DFT results

orthorhombic PdAuSn8 (#21) was studied in LAK (remark: doubtful), where its density of states N(E) averaged over approximately EF ± 0.2 eV equals 0.354 states/eV per atom.